DFT results

formula & symmetry & system & theory & EA [eV] \\
\hline
monoclinic AsP & P2/m, monoclinic & nanosheet, 2-layer stack & PBEsol+D3(BJ) & 4.38 \\